DFT results

Q: What does ωB97M-V//ωB97X-D3(BJ) give for gaseous TiCl3(PH3) (name: trichloro(phosphine)titanium) (remark: not checked against measurements)?
A: The adiabatic ionization energy is 7.71 eV.

Q: What does PBEsol ΔSCF on r2SCAN+rVV10 geometries give for a surface O atom (bonded to 2 Al, and to Hf of the adsorbate; 1.7 Å below the adsorbate-free surface's top heavy atom) beside reacted HfCl4 (split into Cl3Hf (on F and O) and Cl (on Al)) on amorphous Al2O3 with 7.2 F atoms/nm² (θ = 0.90 nm⁻²) (remark: its lab check passed, but had no case like this; one small patch, and a learned potential made the glass; the surface is metastable, as it has a lower form; other products may be lower)?
A: The core-level O 1s binding energy (from the vacuum level of the adsorbate-free surface, calibrated to one measured line) is 537.91 eV and the core-level O 1s binding-energy shift (relative to the substrate's own line) is 0.16 eV.

Q: What does r2SCAN meta-GGA give for a Si dangling bond with three Si back-bonds in the near-interface region of Si(001) covered by SiO2, model 3 (0.8 Å into the Si from interface 2, total charge 0, reaction: Si• + H2 → Si-H + H) (remark: one path at one site in one model; the end was held apart, and is no minimum; a doubtful saddle; no saddle lies above both ends; only H's modes are counted; the same calculation in HSE06 missed its lab check)?
A: The zero-point correction to the forward barrier (with hydrogen) is -0.104 eV, the zero-point correction to the forward barrier (with deuterium) is -0.074 eV, the zero-point correction to the reverse barrier (with hydrogen) is 0.000 eV, the zero-point correction to the reverse barrier (with deuterium) is 0.000 eV, the zero-point correction to the reaction energy (with hydrogen) is -0.104 eV and the zero-point correction to the reaction energy (with deuterium) is -0.074 eV.

Q: What does RPBE//rev-vdW-DF2 give for Al/Ni-terminated NiAl(110) with adsorbed AlF (remark: the same calculation in rev-vdW-DF2 missed its lab check)?
A: The adsorption energy (negative if bound) is -1.91 eV and the formation energy (against Al(s), HF(g) and H2(g)) is -1.86 eV.

Task: estimate the ωB97X-D3(BJ) result for gaseous TeBr⁻ (singlet, anion of: tellurium monobromide).
Answer: Hirshfeld charge on the Te atom -0.64 e and Hirshfeld charge on the Br atom -0.36 e

Q: What does r2SCAN ΔSCF on r2SCAN+rVV10 geometries give for an S atom (bonded to H and C) of gaseous methanethiol (MeSH) (free gas-phase molecule)?
A: The core-level S 2p3/2 binding energy (from the vacuum level, calibrated to one measured line) is 169.46 eV, the core-level S 2p3/2 binding-energy shift (relative to S bonded to 2 H in gaseous H2S) is -0.74 eV, the initial-state part of the S 2p3/2 shift (relative to S bonded to 2 H in gaseous H2S) is -0.34 eV and the final-state (screening) part of the S 2p3/2 shift (relative to S bonded to 2 H in gaseous H2S) is -0.40 eV.

Q: What does ωB97M-V/C-PCM//B3LYP-D4 give for HF2⁻ attack on a Si(OH)3-NHCH3 cluster representing SiCN with Si–N bond rupture in aqueous medium (3 additional explicit water molecules, 1 M etchant, associative mechanism) (remark: this method missed its lab check; ωB97M-V's Si-N barriers are far below those from measured etch rates)?
A: The Gibbs energy barrier at 25 °C (largest rise from the reactants or any minimum reached first) is 28.6 kJ/mol and the log10 of the Eyring rate per bond in s⁻¹ (25 °C, 1 mol/L of etchant) is 7.8.

Q: What does transition-state theory on rev-vdW-DF2//r2SCAN+rVV10 give for the reaction Ru(tmm)(CO)3 → Ru(tmm)(CO)2* + CO (Ru(tmm)(CO)3 = tricarbonyl(trimethylenemethane)ruthenium) at a full inhibitor layer of butanethiol (bound by BuSH + OH* → C4H9S* + H2O; 3.0 per nm²), less one molecule per cell, on hydroxylated monoclinic ZrO2(-111), with 4.5 bridging OH per nm² (1.33 nm² cell, gas at 10 Pa) (remark: not checked against measurements; from a constrained structure, not a true saddle; the constraint may raise the top; with estimated vibrations)?
A: The log10 of the rate constant of the reaction from the adsorbed state in s⁻¹ (250 °C) is -6.8.

Task: estimate the transition-state theory on r2SCAN-D4//PBE0-D3(BJ) result for the gas-phase reaction W(OiPr)6 → WH(OiPr)5 + Me2CO (remark: not checked against measurements).
Answer: log10 of the high-pressure rate constant in s⁻¹ (200 °C) -9.8, log10 of the high-pressure rate constant in s⁻¹ (300 °C) -5.6 and log10 of the high-pressure rate constant in s⁻¹ (400 °C) -2.7

Task: estimate the HSE06 hybrid DFT result for interstitial B in a stack of amorphous HfO2 between TiN(001) electrodes with 5.2 more O per nm² (2.4 Å from the electrode's outer plane at interface 1, 8.6×10¹³ per cm²) (remark: one site in one model).
Answer: number of Bader electrons that the electrode gains from the defect 1.21 and Bader charge of the B atom 2.41 e

Task: estimate the r2SCAN+rVV10//rev-vdW-DF2 result for the reaction Rh(cod)(Cp)* → Rh(Cp)* + cod* on Rh(211) (cod: 1,5-cyclooctadiene) (remark: the same calculation in rev-vdW-DF2 missed its lab check; DFT didn't follow the whole path; the slab's lower magnetic state isn't used).
Answer: activation barrier from the adsorbed reactant 0.47 eV and energy of the transition state relative to the gas-phase reactant -3.29 eV

Task: estimate the r2SCAN+rVV10 result for the etch step (*N)2(*NH)SiF + HF(g) + HF(g) → (*N)2SiF2···*NH2 + HF(g) (HF adding across the Si-N back bond (to *NH), with a second HF as the proton's relay) on (0001) face of beta-Si3N4 bearing 6.0 fluorine atoms and 6.0 NH groups per square nanometer (cell area 1.50 nm²).
Answer: change in the cell's outward dipole (at the transition state, from the surface before the step) -0.54 e Å and change in the cell's outward dipole (after the step, with any gaseous product gone, from the surface before the step) -0.17 e Å

Task: estimate the r2SCAN-D4//ωB97X-D3(BJ) result for the gas-phase dissociative electron attachment e⁻ + GeCl(OEt) → GeCl + OEt⁻ (remark: not checked against measurements).
Answer: thermochemical threshold energy at 0 K 2.26 eV

Q: What does r2SCAN (VASP) give for Pt interstitial at the (111) coherent twin boundary in germanium (#227) (defect charge of 0)?
A: The Bader charge of Pt (on the lowest site in the fault) is -0.7 e, the shortest Pt-Ge distance (on the lowest site in the fault) is 2.487 Å, the Bader charge of Pt (far from the fault) is -0.7 e, the shortest Pt-Ge distance (far from the fault) is 2.495 Å and the relaxation volume (far from the fault) is 17.5 Å³.

Task: estimate the PBEsol ΔSCF on r2SCAN+rVV10 geometries result for a C atom (bonded to 3 H and C; one of 2 alike) of intact adsorbed AlMe2(OiPr) on amorphous SiO2 with 4.1 OH per nm² (coverage 0.69 per nm²) (remark: its lab check passed, but had no case like this; one small patch, and a learned potential made the glass; the surface is metastable, as it has a lower form; at best metastable, as a reacted form is lower).
Answer: core-level C 1s binding energy (from the vacuum level of the adsorbate-free surface, calibrated to one measured line) 290.51 eV

Task: estimate the LAK on r2SCAN geometries result for an In atom (bonded to 5 O; to 6 O without the defect; 2.96 Å from the defect) at an O vacancy holding one H (charge +1; as H on metal; the missing O was bonded to 4 In; nearest metals In at 2.0 Å, In at 2.2 Å, In at 2.8 Å, In at 3.0 Å and In at 3.6 Å) in amorphous In-Zn oxide (In:Zn = 5:1) (remark: such values missed their lab check, which had only other elements; a learned potential made the glass; the sign means little, as η is near 1).
Answer: quadrupole coupling C_Q of ¹¹⁵In 370 MHz